DFT results

B₃BiCd₄O₁₀(201̄) surface (Cm, monoclinic) | band alignment in G0W0 (on r2SCAN's bands) (remark: from the mean of two faces 0.3 eV apart) | G0W0 ionization potential of the most stable surface 6.83 eV | one-shot GW electron affinity at the most stable facet 2.79 eV
ZnInAsSe (Pmn21), (010) surface | band alignment in G0W0 (on r2SCAN's bands) | G0W0 ionization potential of the most stable surface 5.84 eV | electron affinity χ at the G_0W_0 level 4.70 eV
C(011) surface (Immm, orthorhombic) | band alignment in G0W0 (on r2SCAN's bands) | G0W0 ionization potential of the most stable surface 6.07 eV | electron affinity χ at the G_0W_0 level 4.30 eV; vs experimental value: C (diamond, Fd-3m): electron affinity = -1.3 eV (hydrogen-terminated surface); C60 (fullerite, Fm-3m): ionisation energy = 6.1 eV (UPS and inverse photoemission)
Na4Al3Si3O12(OH) (R3c), (11-20) surface | band alignment in G0W0 (on r2SCAN's bands) (remark: a learned potential puts a cut that couldn't be used 0.17 J/m² lower) | G0W0 ionization potential of the most stable surface 9.80 eV | electron affinity χ at the G_0W_0 level 1.65 eV